Calculated properties

| Formula | Case | Functional | Remark | Result |
|---|---|---|---|---|
| a-InGaZnO4 (low density, 5.53 g/cc) | In atom (neighbours O at 2.08, 2.13, 2.13, 2.22 and 2.39 Å; nearest metal Zn at 3.13 Å; 2.81 Å from the defect) at an O vacancy holding one H (charge 0; as H on metal; the missing O was bonded to 3 In and 1 Ga; nearest metals In at 1.9 Å, Zn at 2.1 Å, In at 2.3 Å, Ga at 3.0 Å and Ga at 3.5 Å) | DFT (r2SCAN) | a learned potential made the glass; this form is never the stable one in HSE06 | s-projected atomic spin population (PAW sphere) 0.010 electrons; p-electron spin moment of the atom within its PAW sphere 0.005 electrons; on-site d spin population (PAW sphere) 0.001 electrons |
| amorphous Ga2O3 | H atom (neighbours Ga at 1.79 Å (which has 4 O); nearest O at 1.94 and 2.21 Å) at interstitial H (charge 0; as H on metal; nearest metals Ga at 1.8 Å, Ga at 2.5 Å, Ga at 2.5 Å, Ga at 2.8 Å and Ga at 3.0 Å) | DFT (r2SCAN) | a learned potential made the glass; this form is never the stable one in HSE06 | s-projected atomic spin population (PAW sphere) 0.243 electrons |
| amorphous InGaZnO_x (In/Ga/Zn molar ratio 2/1/2) | In atom (neighbours O at 2.08, 2.09, 2.11, 2.28 and 2.31 Å; nearest metal Ga at 3.06 Å; 3.32 Å from the defect) at interstitial H (charge 0; as H on metal; nearest metals Zn at 1.7 Å, Zn at 2.8 Å, Ga at 2.9 Å, In at 3.2 Å and In at 3.3 Å) | LAK on r2SCAN geometries | a learned potential made the glass; the structure isn't a minimum in HSE06; this form is never the stable one in HSE06 | s-projected atomic spin population (PAW sphere) -0.001 electrons; p-electron spin moment of the atom within its PAW sphere -0.001 electrons; on-site d spin population (PAW sphere) 0.000 electrons |
| amorphous InGaZnO_x (In/Ga/Zn molar ratio 1/1/4) | Ga atom (neighbours O at 1.85, 1.85 and 1.87 Å; nearest metal Zn at 3.07 Å; 1.76 Å from the defect) with the most spin in its sphere at an O vacancy (charge +1; the missing O was bonded to 1 Ga and 2 Zn; nearest metals Ga at 1.8 Å, Zn at 2.0 Å, Zn at 2.3 Å, Zn at 3.1 Å and Zn at 3.1 Å) | DFT (r2SCAN) | a learned potential made the glass; this form is never the stable one in HSE06 | s-projected atomic spin population (PAW sphere) 0.101 electrons; p-electron spin moment of the atom within its PAW sphere 0.106 electrons; on-site d spin population (PAW sphere) 0.005 electrons |
| non-crystalline Ga-Zn oxide of metal composition Ga:Zn = 1:1 | Ga atom (neighbours O at 1.83, 1.86 and 1.97 Å; nearest metal Zn at 2.68 Å; 1.58 Å from the defect) with the most spin in its sphere at an O vacancy (charge +1; the missing O was bonded to 1 Ga and 2 Zn; nearest metals Ga at 1.6 Å, Zn at 1.8 Å, Zn at 2.3 Å, Ga at 3.1 Å and Ga at 3.5 Å) | DFT (r2SCAN) | a learned potential made the glass; this form is never the stable one in HSE06 | s-projected atomic spin population (PAW sphere) 0.105 electrons; p-electron spin moment of the atom within its PAW sphere 0.117 electrons; on-site d spin population (PAW sphere) 0.006 electrons |
| amorphous InGaZnO_x (In/Ga/Zn molar ratio 1/3/6) | H atom (neighbours Ga at 1.58 Å (which has 3 O), Zn at 2.02 Å (3 O), Zn at 2.12 Å (4 O); nearest O at 2.38 and 2.72 Å) at an O vacancy holding one H (charge 0; as H on metal; the missing O was bonded to 1 Ga and 3 Zn; nearest metals Ga at 1.8 Å, Zn at 2.0 Å, Zn at 2.0 Å, Zn at 2.6 Å and In at 3.3 Å) | DFT (r2SCAN) | a learned potential made the glass; this form is never the stable one in HSE06 | s-projected atomic spin population (PAW sphere) 0.001 electrons |
| amorphous In-Ga-Zn oxide (In:Ga:Zn = 1:3:2) | In atom (neighbours O at 2.10, 2.12, 2.15, 2.17, 2.25 and 2.32 Å; nearest metal Ga at 2.91 Å; 5.04 Å from the defect) at an O vacancy (charge +1; the missing O was bonded to 1 In, 1 Ga and 1 Zn; nearest metals Zn at 1.7 Å, Ga at 1.9 Å, In at 2.6 Å, Ga at 3.0 Å and Ga at 3.0 Å) | HSE06 on r2SCAN geometries | a learned potential made the glass; this form is never the stable one in HSE06 | s-projected atomic spin population (PAW sphere) 0.002 electrons; p-electron spin moment of the atom within its PAW sphere 0.002 electrons; on-site d spin population (PAW sphere) 0.001 electrons |
| amorphous In-Ga-Zn oxide (In:Ga:Zn = 1:4:1) | Zn atom (neighbours O at 1.90, 1.99, 2.01 and 2.13 Å; H at 1.74 Å; nearest metal Zn at 2.96 Å; 1.74 Å from the defect) at interstitial H (charge 0; as H on metal; nearest metals Zn at 1.7 Å, Zn at 1.8 Å, Ga at 2.9 Å, Ga at 3.0 Å and In at 3.1 Å) | DFT (r2SCAN) | a learned potential made the glass; the structure isn't a minimum in HSE06; this form is never the stable one in HSE06 | s-projected atomic spin population (PAW sphere) -0.010 electrons; p-electron spin moment of the atom within its PAW sphere 0.007 electrons; on-site d spin population (PAW sphere) 0.078 electrons |
| non-crystalline Ga-Zn oxide of metal composition Ga:Zn = 5:1 | Ga atom (neighbours O at 1.82, 1.82 and 1.90 Å; H at 1.98 Å; nearest metal Ga at 2.73 Å; 1.61 Å from the defect) at an O vacancy holding one H (charge 0; as H on metal; the missing O was bonded to 3 Ga and 1 Zn; nearest metals Ga at 1.6 Å, Ga at 1.9 Å, Ga at 2.3 Å, Zn at 2.7 Å and Ga at 3.4 Å) | HSE06 on r2SCAN geometries | a learned potential made the glass; this form is never the stable one in HSE06 | s-projected atomic spin population (PAW sphere) 0.027 electrons; p-electron spin moment of the atom within its PAW sphere 0.047 electrons; on-site d spin population (PAW sphere) 0.020 electrons |
| amorphous InGaZnO_x (In/Ga/Zn molar ratio 2/1/3) | O atom (neighbours Zn at 1.92 Å (which has 4 O), Ga at 2.02 Å (5 O), In at 2.26 Å (5 O), In at 2.37 Å (5 O); 2.54 Å from the defect) at an O vacancy (charge +1; the missing O was bonded to 2 In and 2 Zn; nearest metals In at 1.8 Å, Zn at 1.8 Å, Zn at 2.4 Å, In at 2.4 Å and Zn at 3.7 Å) | DFT (r2SCAN) | a learned potential made the glass; it may ionize in a larger cell; this form is never the stable one in HSE06 | s-projected atomic spin population (PAW sphere) 0.005 electrons; p-electron spin moment of the atom within its PAW sphere 0.061 electrons |
| amorphous InGaZnO_x (In/Ga/Zn molar ratio 4/1/1) | In atom (neighbours O at 2.14, 2.18, 2.19, 2.22, 2.24 and 2.38 Å; nearest metal Zn at 3.00 Å; 4.98 Å from the defect) at an O vacancy (charge +1; the missing O was bonded to 2 In and 1 Ga; nearest metals In at 1.5 Å, Ga at 2.6 Å, In at 2.7 Å, Zn at 3.2 Å and In at 4.7 Å) | HSE06 on r2SCAN geometries | a learned potential made the glass; this form is never the stable one in HSE06 | s-projected atomic spin population (PAW sphere) 0.002 electrons; p-electron spin moment of the atom within its PAW sphere 0.002 electrons; on-site d spin population (PAW sphere) 0.001 electrons |
| amorphous InGaZnO_x (In/Ga/Zn molar ratio 2/3/1) | In atom (neighbours O at 2.08, 2.09, 2.10 and 2.18 Å; nearest metal Ga at 2.96 Å; 1.67 Å from the defect) with the most spin in its sphere at an O vacancy holding one H (charge 0; as H on metal; the missing O was bonded to 2 In and 2 Ga; nearest metals In at 1.7 Å, Zn at 1.8 Å, Ga at 2.2 Å, Ga at 3.2 Å and Ga at 3.6 Å) | HSE06 on r2SCAN geometries | a learned potential made the glass; it may ionize in a larger cell; this form is never the stable one in HSE06 | s-projected atomic spin population (PAW sphere) 0.066 electrons; p-electron spin moment of the atom within its PAW sphere 0.061 electrons; on-site d spin population (PAW sphere) 0.020 electrons |